DFT results

1. SiOCH, modeled as methylated amorphous SiO2 with 2.8 Si-CH3 and 1.4 OH per nm², reaction C4H11O3Si* + H2 → Si(nBu)(OH)3 + H* at a full inhibitor layer of butyltrihydroxysilane (bound by Si(nBu)(OH)3 → SiC4H11O3* + H*; 2.8 per nm²), supercell area 1.45 nm², p_gas = 10 Pa: transition-state theory on rev-vdW-DF2//r2SCAN+rVV10 (remark: r2SCAN+rVV10 missed its lab check on layers' densities and losses; one patch of a glass that a learned potential made; the slab may have a lower form) lg(r_net / s⁻¹) per site, competing pathways excluded, T = 150 °C -27.7, lg(r_net / s⁻¹) per site, competing pathways excluded, T = 250 °C -21.9, lg(r_net / s⁻¹) per site, competing pathways excluded, T = 350 °C -18.0, lg(r_net / s⁻¹) per site, competing pathways excluded, T = 450 °C -15.1
2. clean WC(0001) (W-terminated), tetrakis(dimethylamido)hafnium adsorbed on a full inhibitor layer of aniline (bound by aniline → C6H6N* + ½ H2; 3.4 per nm²), less one molecule per cell,, 0.88 nm² supercell: r2SCAN+rVV10 (remark: crowded by its periodic images; the layer has a lower form) d_min(H_molecule–W_surface) 2.23 Å, height of the precursor's Hf relative to the undisturbed layer's topmost non-H atom 2.0 Å, Bader charge of the adsorbate -0.01 e